DFT results

crystal; space group; case; method; remark; result; experimental value
cinnabar-type HgO; -; -; vdW-DF-C09; doubtful; hole effective mass mh* harmonically averaged over directions 1.062 m₀; -
SrPb2Te3; P-3m1; on the lattice of SrSn2Te3; rVV10+SOC; -; me* 0.07 m₀; -
barium iron oxide Ba₂Fe₂O₅; P4/mmm, #123; -; WC; not the ground state; net magnetic moment μ 0.9 μB/atom; -
titanium vanadium oxide TiVO₄; Pmmm, #47; -; PBEsol; -; formation enthalpy -2.8 eV per atom; -
strontium scandium oxide Sr₂Sc₂O₅; P4/mmm, #123; -; v2-sregTM; doubtful; hole effective mass mh* harmonically averaged over directions 1.181 m₀; -
intermetallic In₉GaPb₂; P4/mmm, #123; +1% biaxial strain in the (010) plane; BEEF-vdW; -; V/N 29 Å3/atom; -
CaCo₃SiGe₃O₁₂; R3̄, #148; -; PBEsol; doubtful: the gap is so narrow that the bands may be inverted; hole effective mass mh* harmonically averaged over directions 6.561 m₀; -
K4Li2AlGaP4; I222; -0.75% biaxial strain in the (001) plane; PBEsol; -; calculated band gap 1.7 eV; -
potassium tantalum niobium oxide K₂TaNbO₆; Cm, #8; +1% uniaxial strain along [001]; r²SCAN; -; "lowest optical phonon frequency at Γ (imaginary shown as negative) 71.91 cm^-1; orientationally averaged electronic relative permittivity εr,∞ 4.857; directionally averaged long-wavelength refractive index 2.204"; KTa0.5Nb0.5O3 (alloy): refractive index = 2.275 (film, at 488 nm)
intermetallic HfMo₈; I4/mmm, #139; -; PBEsol; -; "c33 451.7 GPa; c44 97.31 GPa; Poisson's ratio (Hill) 0.304; longitudinal sound velocity vl (polycrystalline) 6.040 km s⁻¹; transverse elastic wave velocity in the polycrystal 3.206 km s⁻¹; θD^el 425.1 K"; -
Nb₂MoSiGe₅; C2, #5; -; PBEsol; -; V/N 15 Å3/atom; -
intermetallic GdCuIn; P6̄2m, #189; -; SevenNet-l3i5 (machine-learned potential); -; compression modulus 71 GPa; -
Sc4SnSe3; Cmmm; on the lattice of Sc4GeSe3; r²SCAN; -; "mean nearest-neighbour distance 2.722 Å; mean bond length between the Sn site and its 6 nearest neighbours 2.785 Å"; -
NaLi2AcP2; P-3m1; -; r²SCAN; -; calculated minimum direct energy gap 1.546 eV; -
intermetallic TiMnV₄Mo₂; Pmmn, #59; -0.8% biaxial strain in the (001) plane; SevenNet-l3i5 (machine-learned potential); -; V/N 14 Å3/atom; -
hexagonal C40 TiSi₂; -; -2% biaxial strain in the (10-10) plane; HISS; -; "near-Fermi-level density of states (DOS, window half-width ≈ 0.2 eV) 0.281 states/eV per atom; E_strain 16.17 meV atom⁻¹; average in-plane stress (tensile positive) -9.964 GPa"; -
C₇H₇ClO₄; P1̄, #2; +4.5% biaxial strain in the (010) plane; PET-OMat-S+D3(BJ) (machine-learned potential); -; "E_strain 2.138 meV atom⁻¹; average in-plane stress (tensile positive) 0.583 GPa"; -
mercury zinc sulfide Hg₃Zn₂S₅; R3m, #160; -; Stillinger-Weber (force field); -; "VRH shear modulus G 27.60 GPa; Young's modulus E in the Hill approximation 74.55 GPa; c11 126.2 GPa; c12 63.61 GPa; c13 60.49 GPa; c33 125.7 GPa"; -
Na₂CuAsO₄; P1, #1; on the lattice of Ag2CuAsO4; B1WC; -; calculated band gap 2.1 eV; -
Cs₂CrClBr₅; I4mm, #107; no spin; MGGAC; -; near-Fermi-level density of states (DOS, window half-width ≈ 0.4 eV) 0.916 states/eV per atom; -
MnNiSeS3; Cm; -; rev-vdW-DF2; -; net magnetic moment μ 0.4 μB/atom; -
μ-Nb6Co7; R-3m; at 5 GPa; r²SCAN; -; "near-Fermi-level density of states (DOS, window half-width ≈ 0.4 eV) 1.110 states/eV per atom; spin polarisation near the Fermi level -16.32 %; largest on-site spin moment 1.787 Bohr magnetons"; -
intermetallic Ta₂Ni₂Zn₃; C2/m, #12; -; MACE-MPA-0 (machine-learned potential); -; compression modulus 137 GPa; -
Au2CdGeS4; I-42m; -; vdW-DF3-opt2; -; calculated band gap 0.0 eV; -
iron nickel boride Fe₂NiB; Pnma, #62; -; PET-OMat-S (machine-learned potential); -; V/N 10 Å3/atom; -
vanadium copper telluride V₄CuTe₈; F4̄3m, #216; -; r²SCAN; -; V/N 25 Å3/atom; -
NiAuSn8; C222; -; r2SCAN+rVV10; doubtful: it includes the strain energy of another functional's geometry; formation enthalpy 0.0 eV per atom; -
Hf3Sn3S2Se10; Cm; -; EV93; -; near-Fermi-level density of states (DOS, window half-width ≈ 0.4 eV) 0.202 states/eV per atom; -
titanium bismuth oxide TiBiO₃; R3̄c, #167; -; r2SCAN+rVV10; doubtful: it includes the strain energy of another functional's geometry; formation enthalpy -2.3 eV per atom; -
intermetallic Ag₃Co₃Al; R3m, #160; no spin; PBEsol; -; "lattice parameter a 2.689 Å; c-axis length 44.79 Å; calculated density 9.369 g/cm^3; mean nearest-neighbour distance 2.568 Å"; -
Co₂NiSiO₄; Fmm2, #42; -; optB88-vdW; -; net magnetic moment μ 0.8 μB/atom; -
zirconium molybdenum silicide Zr₂MoSi₂; C2/m, #12; -; r²SCAN; -; "calculated density 6.342 g/cm^3; mean nearest-neighbour distance 2.547 Å; lattice parameter a 11.01 Å; b-axis length 3.660 Å; c-axis length 9.927 Å; conventional unit-cell parameter β 118.8 degrees"; -